Computed values

## tetragonal Zn5Co4Fe (space group P4/mmm)
r²SCAN results
R(589 nm): 58.51 %
589 nm refractive index: 2.252
extinction coefficient κ (λ = 589 nm): 3.337
193 nm refractive index: 1.284
extinction coefficient κ (λ = 193 nm): 2.194

## trigonal Al4CoNi (space group P3m1)
MS-B86bl results
formation energy: -0.24 eV atom⁻¹

## monoclinic Si2HCl5 (space group P21/c)
r²SCAN results
conduction-band effective mass: 2.30 mₑ

## trigonal VW3S7Te (space group P3m1), non-spin-polarized
TM results
remark: doubtful: it includes the strain energy of another functional's geometry
energy relative to the solution obtained from ferromagnetic initial spins: 69.15 meV per V atom

## InBi (space group P21/m)
r²SCAN results
remark: doubtful
energy relative to the P2/m ordering with 50% unlike pairs: 12.58 meV/atom

## tetragonal NbZnAgO4 (space group I-4), biaxially strained by +0.75% in the (001) plane
PET-OMat-S+D3(BJ) (machine-learned potential) results
strain-induced change in total energy: 0.150 meV/atom
mean in-plane stress σ∥ (positive = tensile): 0.196 GPa

## tetragonal In3Ir4Fe (space group P4/mmm), in the FeIr4Al3 lattice
DFT-LDA results
mean density of states in a window of roughly ±0.2 eV centred on EF: 0.843 states/eV per atom
near-EF spin polarization: -74.58 %
maximum local spin moment: 2.712 μ_B

## orthorhombic GaCu2AgS4 (space group Pmn21)
GGA-PBEsol results
cell volume per atom: 19.0 A^3/atom

## SrMg2Pt (space group Cmcm)
GGA-PBEsol results
remark: doubtful: the k-mesh, or the interpolation on it, may be too coarse
mean density of states in a window of roughly ±0.2 eV centred on EF: 0.566 states/eV per atom

## trigonal MnNaCs2H6 (space group P-3m1), +3% biaxial strain in (0001), no Poisson relaxation
HSE results
maximum local spin moment: 2.141 μ_B

## tetragonal CuPdZr2 (space group P4/mmm)
PET-OMAD-S (machine-learned potential) results
formation energy: -0.36 eV atom⁻¹

## Y2Cr2Si3 (space group C2/m)
PET-OMat-S (machine-learned potential) results
Hill-averaged shear modulus GH: 31.42 GPa
Hill-averaged Young's modulus: 84.49 GPa
VRH Poisson's ratio: 0.345
polycrystalline longitudinal elastic wave velocity vl: 5.378 km s⁻¹
speed of sound (shear waves, polycrystal): 2.619 km s⁻¹
elastic Debye temperature θD: 328.5 K

## hexagonal IrKS2 (space group P63/mmc)
r²SCAN results
conduction-band effective mass: 0.43 mₑ

## MgTi3Ru4 (space group R-3m)
GGA-PBEsol results
bulk modulus B0: 207 GPa

## GaAl2Se3 (space group C2/m)
r²SCANh results
computed bandgap: 2.63 eV

## rhombohedral Zn2Mg2S3Te (space group R3m)
SevenNet-l3i5 (machine-learned potential) results
cell volume per atom: 24.0 A^3/atom

## monoclinic Y3Li2SrS6 (space group C2/m)
PET-OMat-S (machine-learned potential) results
remark: without LO-TO splitting
top zone-centre optical mode: 296 cm⁻¹

## tetragonal ZnFe5 (space group P4/mmm)
PET-OMat-S (machine-learned potential) results
lowest Γ-point phonon frequency excluding acoustic modes (imaginary reported as negative): 122.3 cm⁻¹

## orthorhombic Al4Cu2Rh (space group Cmmm)
MS0 results
cell volume per atom: 14.1 A^3/atom

## rhombohedral AsN9 (space group R-3)
MVS results
conduction-band effective mass: 7.11 mₑ

## trigonal Hf3Se2Te4 (space group P-3m1)
HSE06+D3(BJ) results
mean density of states in a window of roughly ±0.2 eV centred on EF: 0.186 states/eV per atom

## La2LuNiAl3Ge2 (space group Amm2)
r²SCAN results
maximum first-shell bond length around nickel: 2.982 Å

## tetragonal BiPd6Pb (space group P4/mmm)
BEEF-vdW results
formation energy: -0.27 eV atom⁻¹

## trigonal Al2Fe7 (space group P-3m1)
PET-OMat-S (machine-learned potential) results
cell volume per atom: 11.8 A^3/atom

## rhombohedral CuSiAsS (space group R3m)
r²SCAN results
E_onset (α = 10 μm⁻¹): 1.965 eV
R(589 nm): 31.77 %
589 nm refractive index: 3.506
extinction coefficient κ (λ = 589 nm): 0.498
193 nm refractive index: 2.022
extinction coefficient κ (λ = 193 nm): 2.212

## cubic TaZrK2O6 (space group Fm-3m)
SevenNet-l3i5 (machine-learned potential) results
remark: without LO-TO splitting
top zone-centre optical mode: 848 cm⁻¹

## trigonal Sn3VS7Se (space group P3m1)
r²SCAN results
mean density of states in a window of roughly ±0.4 eV centred on EF: 0.277 states/eV per atom
near-EF spin polarization: 76.23 %
maximum local spin moment: 1.459 μ_B

## tetragonal NiHfSr2O6 (space group P4/mmm)
DFT-LDA results
computed bandgap: 0.00 eV

## Mg2Hg3Se5 (space group I-4m2), on the lattice of Mg2Hg3S5
HSE results
E_onset (α = 10 μm⁻¹): 2.812 eV
R(589 nm): 24.10 %
589 nm refractive index: 2.899
extinction coefficient κ (λ = 589 nm): 0.274
193 nm refractive index: 2.357
extinction coefficient κ (λ = 193 nm): 1.223

## tetragonal Mg2BaP2 (space group I4/mmm)
HSE results
cell volume per atom: 23.9 A^3/atom

## monoclinic Pt3Se4 (space group C2/m)
optB88-vdW results
computed bandgap: 0.00 eV

## cubic Laves phase PbAu2, biaxially strained by -1.5% in the (001) plane
GGA-PBEsol results
lowest Γ-point phonon frequency excluding acoustic modes (imaginary reported as negative): -28.96 cm⁻¹